{"compound": "thermal ALD cycle WF6 → purge → SiH4 → purge for WSi2 on Si-terminated WSi2(112) of the tetragonal phase", "system": "doses: 10 Pa for 2 s then 100 Pa for 10 s, with 5 s purges", "method": "a mean-field microkinetic model on r²SCAN+rVV10//rev-vdW-DF2 (worse than guessing on published processes)", "remark": "this model missed its lab check; some by-products' volatility is assumed; saturation is unsure, as dense layers rebuild the surface; self-limited growth, off the film's composition", "net Si growth per cycle (300 °C) [atoms/nm²]": 0.00, "net W growth per cycle (300 °C) [atoms/nm²]": 0.91}
{"compound": "Ti(C6H6)2/SiH3N(CH3)2 thermal ALD process for TiSi2 on Si-terminated TiSi2(111) (C54 phase)", "system": "doses: 10 Pa for 2 s then 100 Pa for 10 s, with 5 s purges", "method": "a mean-field microkinetic model on optB88-vdW//rev-vdW-DF2 (worse than guessing on published processes)", "remark": "this model missed its lab check; the model has no sink for the precursor's carbon, so any that stays limits growth; saturation is unsure, as dense layers rebuild the surface; no growth of TiSi2, with solid SiC favoured; that may be false, as this functional puts deposition too far uphill", "net Si growth per cycle (100 °C) [atoms/nm²]": 0.00, "net Ti growth per cycle (100 °C) [atoms/nm²]": 0.00, "net Si growth per cycle (200 °C) [atoms/nm²]": 0.00, "net Ti growth per cycle (200 °C) [atoms/nm²]": 0.00, "net Si growth per cycle (300 °C) [atoms/nm²]": 0.00, "net Ti growth per cycle (300 °C) [atoms/nm²]": 0.00}
{"compound": "thermal ALD of TaSi2 on Si-terminated TaSi2(10-12) from TaCp(CO)4, then Si2Cl6, then H2", "system": "doses: 10 Pa for 2 s then 100 Pa for 10 s then 100 Pa for 10 s, with 5 s purges", "method": "a mean-field microkinetic model on r²SCAN+rVV10//rev-vdW-DF2 (worse than guessing on published processes)", "remark": "this model missed its lab check; the model has no sink for the precursor's carbon, so any that stays limits growth; saturation is unsure, as dense layers rebuild the surface; no growth of TaSi2, with solid SiC favoured; that may be false, as this functional puts deposition too far uphill", "net Si growth per cycle (400 °C) [atoms/nm²]": 0.00, "net Ta growth per cycle (400 °C) [atoms/nm²]": 0.00}